DFT results

| crystal | space group | method | ΔEg (DFT) on going to the chalcopyrite phase [eV] | volume change on transformation to the chalcopyrite structure [%] |
|---|---|---|---|---|
| rhombohedral InNaS2 | R-3m, rhombohedral | the relaxation of a second structure type (r²SCAN) | 0.21 | 26.2 |
| NaTiSe2 | R-3m | the relaxation of a second structure type (r²SCAN) | 0.13 | 36.9 |
| rhombohedral N2NbSc | R-3m, rhombohedral | the relaxation of a second structure type (r²SCAN) | 0.00 | 27.2 |